Computed values

## InSeCl in Pmmn
a calculation of effective masses (r2SCAN on HSE06+D3's structure, without spin-orbit coupling) results
minimum eigenvalue of the hole effective-mass tensor: 0.25 mₑ
energy separation to the next band at the valence band maximum: 1.14 eV
smallest splitting between the lowest and next conduction bands near the conduction band minimum: 0.00 eV
smallest separation ΔE_min to the next band for near-edge hole states: 1.07 eV

## Cl6Cu3In in P31m, no. 157
rev-vdW-DF2 results
theoretical band gap: 0.5 eV

## LiNb3O9Zn in P3c1, no. 158
HSE06, on the structure from r2SCAN results
ε_∞ (HSE06): 4.85

## Ta2Os in I4/mmm
DFT (r2SCAN) results
volume: 17 Å³/atom

## Ba2BiGa in Amm2, no. 38
DFT (r2SCAN) results
volume: 39 Å³/atom

## gamma′-GaSe
r2SCAN+rVV10 results
net magnetization: 0.0 μ_B/atom

## La2PdSb2 in P-6m2, no. 187
r2SCAN+rVV10 results
volume: 30 Å³/atom

## Ag2O4SiZn in P42/nnm, no. 134
DFT (r2SCAN) results
mass per unit volume: 5.56 g/cc
cohesive energy: 4.48 eV/atom

## CsScTe2 in P63/mmc
r2SCAN+rVV10 results
volume: 35 Å³/atom

## NaZnInCl4 in Pnma
r2SCAN+rVV10 results
net magnetization: 0.0 μ_B/atom

## Ba2LuNbO6 in Fm-3m, no. 225
DFT (r2SCAN) results
mass per unit volume: 7.19 g/cc
signed distance to the hull of all other phases (positive above): -85 meV per atom
cohesive energy: 6.60 eV/atom

## AuSb3Th2 in P-4m2, no. 115
DFT (r2SCAN) results
net magnetization: 0.0 μ_B/atom

## BaO2Zn in I-42d, no. 122
DFT (r2SCAN) results
ε_∞: 4.17
frequency of the lowest-lying optic mode at the zone centre: 102 cm⁻¹
highest phonon frequency at Γ with the non-analytical term correction: 557 cm⁻¹
mean polar phonon frequency: 152 cm⁻¹

## AsMnNa in P4/nmm, no. 129
r2SCAN+rVV10 results
mass per unit volume: 4.20 g/cc
signed distance to the hull of all other phases (positive above): -169 meV per atom
cohesive energy: 3.22 eV/atom
experiment: density 4.09 g/cm³ (Cu2Sb type, measured density)

## L12 LaPd3 in Pm-3m
r2SCAN+rVV10 results
mass per unit volume: 10.43 g/cc
signed distance to the hull of all other phases (positive above): -70 meV per atom
cohesive energy: 5.21 eV/atom
N(E_F): 0.23 per eV per atom

## Ge4Se3Te in P3m1, no. 156
r2SCAN+D4, averaged at 300 K results
average effective mass of holes: 0.61 mₑ

## CdCs2Se4Zr in Fddd, no. 70
DFT (r2SCAN) results
ΔH_f: -1.4 eV/atom

## ThRhBi in P63mc
r2SCAN+rVV10 results
ΔH_f: -0.8 eV/atom

## Ba5In5Bi in P-6m2
DFT (r2SCAN) results
net magnetization: 0.0 μ_B/atom

## C2LaNi in Amm2, no. 38
DFT (PBEsol) results
ρ(300 K) for 8 nm × 8 nm wire: 74.9 micro-ohm cm

## Ca2CuMgSb4 in P-4m2, no. 115
DFT (PBEsol) results
theoretical band gap: 0.0 eV

## KScOF2 in P4/mmm
DFT (r2SCAN) results
theoretical band gap: 4.1 eV

## InNbO3 in R-3, no. 148
r2SCAN+rVV10, averaged at 300 K results
average effective mass of holes: 0.60 mₑ

## LiMoO3(OH)·H2O in P21, no. 4
r2SCAN+rVV10 results
mass per unit volume: 3.36 g/cc
signed distance to the hull of all other phases (positive above): 31 meV per atom
cohesive energy: 4.57 eV/atom